Calculated properties

Formula  Space group  Case  Theory  Result
orthorhombic MgGeN<sub>2</sub>  -  neutral Va<sub>N</sub> center (site 2 of 2), 32-atom host supercell  PBEsol  net spin moment of the cell 1 μB; largest spin moment on one atom 0.079 μB
Al<sub>6</sub>P<sub>2</sub>As<sub>3</sub>Sb (010)  #8  thickness t = 6.1 Å  PBEsol  electron affinity 4.46 eV